DFT results

We ran r2SCAN+rVV10, harmonic on trigonal BaTl₂Te₂ [P-3m1] (element: Ba) and found that its frequency of the lowest optical phonon at the zone's centre by r2SCAN with dispersion forces (negative if imaginary) is 35 cm⁻¹, its highest phonon at Γ without the LO shift by r2SCAN is 112 cm⁻¹, its lowest phonon among the waves that double the cell (negative if imaginary) by r2SCAN is 13 cm⁻¹, its most imaginary phonon (negative, or 0 if there is none) by r2SCAN is 0 cm⁻¹, its top of the phonon spectrum by r2SCAN is 137 cm⁻¹ and its mean phonon frequency by r2SCAN is 68 cm⁻¹.
We ran DFT (r2SCAN) on tetragonal Al₂Pd₂Ba [I4/mmm] and found that its share of sunlight that a flat surface absorbs is 29 %, its plasmonic quality −ε1/ε2 at 633 nm is 1.27, its reflectance at 633 nm is 75 %, its transmittance of daylight through a film 10 nm thick is 39 % and its contrast of the reflectance between polarisations at 633 nm is 1 points.